Simulation summary

According to DFT-r2SCAN, EuO$_{8}$PoV$_{2}$ (space group I$\bar{4}$m2, tetragonal) has a m*$_{DOS}$ (electrons) of 5.6 m₀, a N$_{c}$ at room temperature of 3.3e+20 per cm³, an energy separation to the next conduction band of the same spin of 0.30 eV, a spin splitting between the conduction band edges of 0.24 eV, a valence band DOS mass of 27 m₀ and an effective density of states in the valence band at room temperature of 3.5e+21 per cm³.
At the r²SCAN shifted to the HSE06 gap level, RbHfF5 (space group Cmce) shows a static refractive index n(0) of 1.51, a high-frequency dielectric constant ε$_{∞}$ of 2.28, a real part of the complex refractive index at 589 nm of 1.52, a birefringence in the long-wavelength limit of 0.025, a refractive-index anisotropy at 589 nm of 0.026 and an Abbe number V$_{d}$ of 98.
At the r²SCAN+rVV10 level, C$_{5}$H$_{9}$N$_{2}$O$_{4}$P (space group P2$_{1}$, monoclinic) shows an energy separation between the two highest valence bands of 0.00 eV.
At the r²SCAN+rVV10 shifted to the HSE06 gap level, Rb2PaAt6 (space group Fm-3m) shows an E$_{onset}$ (direct absorption, α = 10/μm) of 4.76 eV, a direct optical absorption coefficient α at λ = 589 nm of 0.00 per μm and a theoretical maximum power conversion efficiency of a 0.5 μm thick solar cell from direct absorption of 0.1 %.
According to DFT-r2SCAN, Ir-193 Mossbauer data on Ir$_{4}$PtRh$_{5}$ (space group P4/mmm, tetragonal) has a mean IS (vs. metallic Ir) of 0.48 mm/s.
At the r²SCAN+SOC level, BaBeCl$_{4}$ (space group Pnna, orthorhombic) shows a r²SCAN energy gap with spin-orbit interaction of 6.01 eV.
According to r²SCAN+rVV10, Y2SnSb (space group Cmcm) has an interband imaginary permittivity ε″ at 0.5 eV of 17, an interband imaginary permittivity ε″ at 0.75 eV of 16, an interband imaginary permittivity ε″ at 1 eV of 14, an interband imaginary permittivity ε″ at 1.25 eV of 16, an interband imaginary permittivity ε″ at 1.5 eV of 15 and an interband imaginary permittivity ε″ at 2 eV of 14.
At the DFT-r2SCAN level, AgCs$_{2}$F$_{4}$ (space group Cmce, orthorhombic) shows an average partial charge on cesium by Bader partitioning of 0.92 e, an average partial charge on silver by Bader partitioning of 1.21 e and an average partial charge on fluorine by Bader partitioning of -0.76 e.
According to DFT-r2SCAN, BiGa$_{2}$In$_{4}$ (space group Cmmm, orthorhombic) has an average partial charge on indium by Bader partitioning of 0.19 e, an average partial charge on gallium by Bader partitioning of -0.21 e and an average partial charge on bismuth by Bader partitioning of -0.32 e.
At the DFT-r2SCAN level, IrO$_{6}$Sr$_{2}$Ti (space group Fm$\bar{3}$m, cubic) shows a net spin moment of 0.10 μB per atom.
According to DFT-r2SCAN, Ca$_{2}$Ga$_{3}$InZn$_{4}$ (space group P$\bar{4}$m2, tetragonal) has an interband imaginary permittivity ε″ at 3 eV of 19 and an interband imaginary permittivity ε″ at 5 eV of 5.1.
According to r²SCAN+SOC, O$_{7}$Rb$_{2}$Ti$_{3}$ (space group P2$_{1}$/m, monoclinic) has a magnitude of the valence-band spin splitting of 0.00 meV, a spin-splitting coefficient α$_{VB}$ of 0.00 eV Å, a SOC-induced conduction-band spin splitting of 0.00 meV and a conduction-band spin-splitting constant α of 0.00 eV Å.
According to r²SCAN+rVV10, Cl$_{4}$Cs$_{2}$Pb (space group I4/mmm, tetragonal) has a m* of holes parallel to the (001) plane of 0.24 m₀.
According to DFT-r2SCAN, ZrIr2Si2 (space group P4/nmm) has a C$_{abs}$/V of a small sphere in water (400–700 nm) of 11 μm²/μm³ and a C$_{abs}$/V of a small sphere in water (700–1350 nm) of 6.7 μm²/μm³.
At the r²SCAN+rVV10 level, C13H13F3O3S (space group Cc) shows a mean atomic volume of 10.0 Å3/atom.
According to r²SCAN+U, F$_{11}$MnSn$_{2}$ (space group C2, monoclinic) has a hydrostatic pressure coefficient of the energy gap of 5.2 meV/GPa, a calculated volumetric deformation potential of the energy gap of -0.22 eV, a calculated direct band gap deformation potential ∂E$_{g}$,dir/∂ln V of -0.22 eV, a d(log moment)/d(log volume) of 0.00 and a bulk modulus of 43.3 GPa.
At the DFT-r2SCAN level, VWMoRu (space group F-43m) shows a shortest V–Mo bond length of 2.67 Å, a shortest V–Ru bond length of 2.67 Å and a shortest W–Mo bond length of 2.67 Å.
At the r²SCAN+rVV10 level, CaLi$_{2}$NpTe$_{4}$ (space group P2/m, monoclinic) shows a mean atomic volume of 29.0 Å3/atom.
According to DFT-HSE06, BaLa$_{2}$NiO$_{5}$ (space group Immm, orthorhombic) has a maximum magnitude of the atomic-sphere moment μ(Ni) of 1.65 μ_B.
At the DFT-r2SCAN level, B$_{6}$Fe$_{21}$Mn$_{2}$ (space group Fm$\bar{3}$m, cubic) shows a net spin moment of 1.45 μB per atom.
At the r²SCAN+rVV10 level, CeDy$_{3}$K$_{3}$Se$_{8}$ (space group R$\bar{3}$m, rhombohedral) shows a shortest Ce–Se bond length of 2.86 Å, a shortest Dy–Se bond length of 2.86 Å and a shortest K–Se bond length of 3.28 Å.
At the DFT-r2SCAN level, AgAl5S8 (space group F-43m) shows a calculated band gap of 1.93 eV.
According to r²SCAN+rVV10, C$_{8}$H$_{14}$S$_{4}$ (space group P$\bar{1}$, triclinic) has an enthalpy of formation of -0.08 eV per atom.
According to DFT-r2SCAN, La2Pd4Pt2B (space group I4/mmm) has a shortest Pt–B bond length of 2.10 Å, a shortest Pd–B bond length of 2.25 Å and a shortest La–Pd bond length of 3.03 Å.